Simulation summary

r2SCAN+rVV10 on rescaled r2SCAN geometries predicts that H trapped at a vacancy of Si in Ni3Si in Pm-3m (H next to 3 Ni, including the vacancy's formation, H taken from H2 gas, removed Si referred to the pure element) (remark: not checked against measurements) has a solution energy without ZPE correction of 3.34 eV and a ΔE_sol (with r2SCAN ZPE correction) of 3.41 eV.
LAK on r2SCAN geometries predicts that a Ga atom (neighbours O at 1.86, 1.93 and 1.94 Å; nearest metal Zn at 2.84 Å; 1.7 Å from the defect) with the most spin in its sphere at an O vacancy (charge +1; the missing O was bonded to 1 Ga and 3 Zn; nearest metals Ga at 1.7 Å, Zn at 2.1 Å, Zn at 2.4 Å, Zn at 2.7 Å and Zn at 3.3 Å) in amorphous phase of In-Ga-Zn-O with 1:3:6 cation stoichiometry (remark: not checked against measurements; a learned potential made the glass; the isotropic part lacks core polarization; this form is never the stable one in HSE06) has an A_iso(⁶⁹Ga) of 2905 MHz, a ⁶⁹Ga principal hyperfine coupling (smallest in magnitude) of 2841 MHz, an intermediate-magnitude principal component of the gallium-69 hyperfine interaction of 2844 MHz and a largest-magnitude principal value of the ⁶⁹Ga hyperfine tensor of 3029 MHz.